Computed values

- NiAs-type ScTe in P6_3/mmc, No. 194: PW91 Debye temperature derived from elastic moduli 273.5 K
- NbCu2Ir in P4/mmm, No. 123: PBEsol Debye temperature derived from elastic moduli 288.5 K
- Ta2WCu in P4/mmm, No. 123: r2SCAN Debye temperature derived from elastic moduli 267.8 K
- TiSiCN in P4/mmm, No. 123: PBEsol Debye temperature derived from elastic moduli 893.6 K
- TiInN2 in P4/mmm, 1 + 1 superlattice: PBEsol Debye temperature derived from elastic moduli 574.6 K
- wurtzite GaN in P63mc: PBEsol Debye temperature derived from elastic moduli 618.9 K; vs experiment: Debye temperature 600 K (wurtzite)
- CdBeSSe in P3m1: PBEsol Debye temperature derived from elastic moduli 292.5 K
- WSiC2 in R3m, No. 160: PBEsol Debye temperature derived from elastic moduli 540.3 K